Simulation summary

Task: estimate the r2SCAN+rVV10 result for hexafluoroacetylacetone (enol) adsorbed on Ru(0001), with a full layer of H in fcc hollows (coverage 0.99 per nm², intact).
Answer: closest-contact distance between adsorbate F and surface Ru atoms not bonded to each other 3.54 Å and largest C-F bond length change, adsorbed minus free molecule 0.019 Å